DFT results

[PBEsol] iron [Im-3m], in tension along [111], other stresses relaxed (remark: not checked against measurements; approximate; only a few wavevectors were tested): true stress at the onset of the first instability (elastic) = 31.5 GPa, relative elongation ΔL/L_0 at the first loss of stability = 23.5 %
[r2SCAN] ruthenium aluminide [Pm-3m], in hydrostatic tension (remark: not checked against measurements; run without spin, though a magnetic state lies lower at the highest stress; approximate; only a few wavevectors were tested): ideal strength (true stress, limited by phonon instability) = 35.2 GPa, average nominal linear strain at the onset of instability = 11.8 %
[r2SCAN] aluminum [Fm-3m], in tension along [211], other stresses relaxed (remark: not checked against measurements; approximate; only a few wavevectors were tested): ideal strength (true stress, limited by phonon instability) = 9.16 GPa, relative elongation ΔL/L_0 at the first loss of stability = 14.4 %
[r2SCAN] aluminum nitride [P63mc], wurtzite structure, in shear on (11-20) along [0001], other stresses relaxed (remark: not checked against measurements; approximate; only a few wavevectors were tested): true stress at the onset of the first instability (elastic) = 27.4 GPa, shear strain (engineering) at the first loss of stability = 25.4 %
[r2SCAN] nickel monoaluminide [Pm-3m], in biaxial tension in (100), equal strains in the plane, free along its normal (remark: not checked against measurements; approximate; only a few wavevectors were tested): ideal strength (true stress, limited by phonon instability) = 14.9 GPa, nominal biaxial strain at the first lattice instability = 7.6 %
[r2SCAN] lithium niobate [R3c], LiNbO3-type structure, in tension along [0001], other stresses relaxed (remark: not checked against measurements; approximate; only a few wavevectors were tested): true stress at the onset of the first instability (elastic) = 20.2 GPa, relative elongation ΔL/L_0 at the first loss of stability = 11.6 %
[r2SCAN] CoSi2 [Fm-3m], fluorite-type structure, under a constant hydrostatic pressure of 8 GPa, in tension along [100], other stresses relaxed, stress and strain counted from the hydrostatic state (remark: not checked against measurements; run without spin, though a magnetic state lies lower at the highest stress; approximate; only a few wavevectors were tested): ideal strength (true stress, limited by phonon instability) = 14.8 GPa, relative elongation ΔL/L_0 at the first loss of stability = 12.5 %
[r2SCAN] TiN [Fm-3m], under a constant hydrostatic pressure of 8 GPa, in tension along [111], other stresses relaxed, stress and strain counted from the hydrostatic state (remark: not checked against measurements; approximate; only a few wavevectors were tested): ideal strength (true stress, limited by phonon instability) = 73.6 GPa, relative elongation ΔL/L_0 at the first loss of stability = 17.5 %
[r2SCAN] iridium [Fm-3m], in compression along [111], other stresses relaxed (remark: not checked against measurements; approximate; only a few wavevectors were tested): ideal strength (true stress, limited by phonon instability) = 79.6 GPa, compressive engineering strain at first instability = 9.6 %
[r2SCAN] Al2O3 [R-3c], corundum-type structure, in uniaxial strain normal to (0001), lateral lattice held (remark: not checked against measurements; approximate; only a few wavevectors were tested): true stress at the onset of the first instability (elastic) = 53.4 GPa, relative elongation ΔL/L_0 at the first loss of stability = 13.2 %
[r2SCAN] TaN [P-6m2], WC-type structure, in uniaxial strain normal to (0001), lateral lattice held (remark: not checked against measurements; approximate; only a few wavevectors were tested): ideal strength (true stress, limited by phonon instability) = 84.4 GPa, relative elongation ΔL/L_0 at the first loss of stability = 14.6 %
[r2SCAN] ruthenium [P63/mmc], under a constant hydrostatic pressure of 4 GPa, in tension along [0001], other stresses relaxed, stress and strain counted from the hydrostatic state (remark: not checked against measurements; approximate; only a few wavevectors were tested): ideal strength (true stress, limited by phonon instability) = 37.9 GPa, relative elongation ΔL/L_0 at the first loss of stability = 7.6 %